Within r2SCAN, TaMoC2 (P-3m1) is found to have a lowest optical phonon at the zone centre (negative if imaginary) of 141.5 cm⁻¹.

Within MACE-MPA-0 (machine-learned potential), Sr2HfGeO6 (Fm-3m) is found to have a lowest optical phonon at the zone centre (negative if imaginary) of -95.40 cm⁻¹.

TiIrO4 (Cmmm) was studied in MACE-MPA-0 (machine-learned potential), where its lowest optical phonon at the zone centre (negative if imaginary) equals -174.3 cm⁻¹.

Within PBEsol, InN (F-43m) (-3% biaxial strain in the (001) plane, other dimensions held) is found to have a lowest optical phonon at the zone centre (negative if imaginary) of 495.6 cm⁻¹.

Y3GaO6 (R3) was studied in SevenNet-0 (machine-learned potential), where its lowest optical phonon at the zone centre (negative if imaginary) equals 141.4 cm⁻¹.

LiBiTi2O6 (Pmm2) was studied in SevenNet-0 (machine-learned potential), where its lowest optical phonon at the zone centre (negative if imaginary) equals 53.17 cm⁻¹.

Ni2Fe3 (Immm) was studied in MACE-MPA-0 (machine-learned potential), where its lowest optical phonon at the zone centre (negative if imaginary) equals 96.23 cm⁻¹.

In experiments on unstrained TiO2 (rutile, P42/mnm), the electronic permittivity is 7.37 (weighted mean over directions) and the refractive index is 2.72 (average). TiO2 (P42/mnm) (on the lattice of GeO2) was studied in PBEsol, where its lowest optical phonon at the zone centre (negative if imaginary) equals -72.50 cm⁻¹, its mean electronic relative permittivity equals 7.860 and its long-wavelength refractive index (mean over directions) equals 2.804.

Cs2TiF6 (P-3m1) (+1.5% biaxial strain in the (0001) plane) was studied in PBEsol, where its lowest optical phonon at the zone centre (negative if imaginary) equals 48.94 cm⁻¹, its mean electronic relative permittivity equals 2.459, its long-wavelength refractive index (mean over directions) equals 1.568 and its birefringence (extraordinary less ordinary index) equals -0.034.

Within PBE, CdZn3S2Se2 (P3m1) (at 4 GPa) is found to have a lowest optical phonon at the zone centre (negative if imaginary) of 29.80 cm⁻¹.

Within PBE, GaAl2 (I4/mmm) is found to have a lowest optical phonon at the zone centre (negative if imaginary) of 80.37 cm⁻¹.

Within GFN1-xTB (tight binding), Ga5Al2PAs6 (R3m) is found to have a lowest optical phonon at the zone centre (negative if imaginary) of 28.99 cm⁻¹.

Experimentally, LiCl (Fm-3m) has a refractive index of 1.662 (at 589 nm, 298 K). Experimentally, LiCl (NaCl structure, Fm-3m) has an electronic permittivity of 2.75 (290 K). LiCl (P63/mmc) was studied in PBE, where its lowest optical phonon at the zone centre (negative if imaginary) equals 110.1 cm⁻¹, its mean electronic relative permittivity equals 2.960, its long-wavelength refractive index (mean over directions) equals 1.720 and its birefringence (extraordinary less ordinary index) equals -0.003.

Within PET-OMAD-S (machine-learned potential), luzonite-type AlGa3As4 is found to have a lowest optical phonon at the zone centre (negative if imaginary) of 68.31 cm⁻¹.

SiSn (R-3m) was studied in PBE, where its lowest optical phonon at the zone centre (negative if imaginary) equals 53.34 cm⁻¹.

cassiterite (SnO2) (at 5 GPa) was studied in PBEsol, where its lowest optical phonon at the zone centre (negative if imaginary) equals 78.68 cm⁻¹.